{"formula": "α-quartz SiO2(0001) with 9.7 geminal silanols per nm² after 6.3 OH per nm² were exchanged for Cl", "case": "one impact of a neutral 25 eV Ar atom, perpendicular impact on a slab at 0 K, lateral offsets of 1.52 Å from Cl lying 0.7 Å above the uppermost host atom and 1.33 Å from O lying 2.2 Å below it, depth positive below that atom", "xc": "r2SCAN molecular dynamics", "remark": "one trajectory, not a mean", "distance from the projectile to the nearest atom at 478.9 fs [Å]": 3.87}
{"formula": "hexagonal gallium nitride", "case": "S-Li pair (S_{N}–Li_{Ga}), charge +1, spin 1, about Cs symmetry, nucleus: N with 4 Ga at 1.94 to 1.96 Å, 3.0 Å from the atom with the most spin, mean of 2 alike", "xc": "r2SCAN on HSE06 geometries", "remark": "in a test radical the isotropic part was over 25% off the all-electron value", "¹⁴N isotropic hyperfine coupling constant [MHz]": 1.97, "¹⁴N anisotropic hyperfine constant b (A∥ = a + 2b) [MHz]": 1.41}